DFT results

lone Na atom on a substrate-free pristine 1H-MoTe₂ single layer, saddle-point geometry for through-sheet diffusion by r²SCAN+rVV10 -> deformation energy of the sheet 4.06 eV
one Pd atom on free-standing monolayer 1H-MoS2 with a 21.8° tilt boundary of pentagons and heptagons, with S-S bonds, at the transition state for passing through by r²SCAN+rVV10 -> deformation energy of the sheet 1.67 eV
Pd adatom on a free-standing 1T-TiS₂ monolayer with a nearest-neighbour S divacancy across the layer, one vacancy in the top and one in the bottom face, saddle-point geometry for through-sheet diffusion by r²SCAN+rVV10 -> deformation energy of the sheet 0.59 eV
single silver atom on free-standing monolayer 1H-MoS₂ with O in place of both S atoms of one column, saddle-point geometry for through-sheet diffusion by r²SCAN+rVV10 -> deformation energy of the sheet 7.33 eV
one Ru atom on free-standing pristine monolayer h-BN, at 6% biaxial tension, at the transition state for passing through by r²SCAN+rVV10 -> deformation energy of the sheet 8.12 eV
single W atom on suspended graphene with a hexavacancy (one C6 ring missing) whose 6 rim atoms are each saturated with one F, saddle-point geometry for through-sheet diffusion by r²SCAN+rVV10 (remark: the highest hop lies on one face, not in the crossing) -> deformation energy of the sheet 2.24 eV
one Bi atom on free-standing monolayer 1H-WSe2 with a vacancy of one W and three of its Se neighbours (cut from the upper face), at the transition state for passing through by r²SCAN+rVV10 -> deformation energy of the sheet 1.95 eV
one Cr atom on free-standing monolayer 1H-MoS2 with a vacancy of one Mo and three of its S neighbours (cut from the upper face), at the transition state for passing through by r²SCAN+rVV10 -> deformation energy of the sheet 1.31 eV
lone Cd atom on a substrate-free pristine 1H-TaS₂ single layer, saddle-point geometry for through-sheet diffusion by rev-vdW-DF2 -> deformation energy of the sheet 5.64 eV
one Sb atom on suspended single-layer 1H-WSe₂ with one O substituting for Se on the upper side, saddle-point geometry for through-sheet diffusion by r²SCAN+rVV10 -> deformation energy of the sheet 6.85 eV
Cr adatom on free-standing h-BN monolayer containing a four-atom nanopore (one N and its three nearest neighbours) with O in place of its 6 rim atoms, saddle-point geometry for through-sheet diffusion by r²SCAN+rVV10 -> deformation energy of the sheet 0.09 eV
single Ti atom on freestanding monolayer h-BN with a divacancy, saddle-point geometry for through-sheet diffusion by r²SCAN+rVV10 -> deformation energy of the sheet 1.02 eV
isolated cesium atom on a free-standing hexagonal BN monolayer with a quadruple vacancy, formed by removing one B atom and the three atoms bonded to it, saddle-point geometry for through-sheet diffusion by r²SCAN+rVV10 -> deformation energy of the sheet 1.70 eV
lone Cd atom on a substrate-free pristine 1H-MoSe₂ single layer, saddle-point geometry for through-sheet diffusion by r²SCAN+rVV10 -> deformation energy of the sheet 6.07 eV
single Mo atom on suspended pristine single-layer 1H-WSe₂, 2% biaxial tension applied, saddle-point geometry for through-sheet diffusion by r²SCAN+rVV10 (remark: the top is a crossing of two electronic states) -> deformation energy of the sheet 3.58 eV
one Ca atom on free-standing monolayer 1H-MoS2 with one S vacancy in the upper face, at the transition state for passing through by r²SCAN+rVV10 (remark: an electronic state is unsure) -> deformation energy of the sheet 7.99 eV
Hf adatom on a free-standing 1T-SnS₂ monolayer with a nearest-neighbour S divacancy across the layer, one vacancy in the top and one in the bottom face, saddle-point geometry for through-sheet diffusion by r²SCAN+rVV10 -> deformation energy of the sheet 3.60 eV
one K atom on free-standing monolayer 1H-WS2 with one S vacancy in the upper face, at the transition state for passing through by r²SCAN+rVV10 -> deformation energy of the sheet 7.87 eV
Ru adatom on a free-standing 1H-MoS₂ monolayer with a single top-side S vacancy, biaxially stretched by 4%, saddle-point geometry for through-sheet diffusion by r²SCAN+rVV10 -> deformation energy of the sheet 2.12 eV
Pb single atom + V_S(top) in free-standing 1H-MoS₂ monolayer, saddle-point geometry for through-sheet diffusion by r²SCAN+rVV10 -> deformation energy of the sheet 7.65 eV
single Ir atom on freestanding pristine monolayer 1T-PtSe₂, saddle-point geometry for through-sheet diffusion by r²SCAN+rVV10 -> deformation energy of the sheet 5.73 eV
lone Ti atom on a substrate-free pristine 1H-MoSe₂ single layer, saddle-point geometry for through-sheet diffusion by r²SCAN+rVV10 -> deformation energy of the sheet 5.19 eV
one Ti atom on free-standing pristine monolayer 1H-WSe2, at the transition state for passing through by r²SCAN+rVV10 (remark: the highest hop lies on one face, not in the crossing) -> deformation energy of the sheet 4.36 eV
Ir single atom + V_S(top) in free-standing 1H-TaS₂ monolayer, saddle-point geometry for through-sheet diffusion by rev-vdW-DF2 -> deformation energy of the sheet 3.06 eV